We ran r²SCAN on the F-doped bcc Mo Σ75 (3 -4 0)/(2 -11 10) 52.2° asymmetric GB (energetically lowest configuration sampled, 1.34 solute atoms per square nanometre) (remark: not checked against measurements) and found that its mean E_seg per solute from the lowest-energy site in bulk Mo, negative if bound is -3.24 eV.